Calculations on NbTiC (R3m) with PET-OMAD-S (machine-learned potential) yield a bulk modulus K of 165 GPa.